Computed values

## Ta3Te2 in P4/nmm
r2SCAN+rVV10 results
mass per unit volume: 11.80 g/cm^3
formation energy with respect to competing phases: 97 meV/atom
E_coh: 6.21 eV per atom
total density of states (TDOS) at E_F: 0.74 per eV per atom

## RuTaTe4 in C2/m, NSP calculation
DFT-r2SCAN results
mass per unit volume: 7.94 g/cm^3
E_coh: 4.30 eV per atom
total density of states (TDOS) at E_F: 0.239 per eV per atom

## ZrInCuSe3 in Cmcm
r2SCAN+rVV10 results
mass per unit volume: 6.16 g/cm^3
formation energy with respect to competing phases: 40 meV/atom
E_coh: 4.44 eV per atom

## Sr5Ta6O20 in P-1
DFT-r2SCAN results
mass per unit volume: 7.10 g/cm^3
formation energy with respect to competing phases: 17 meV/atom
E_coh: 6.97 eV per atom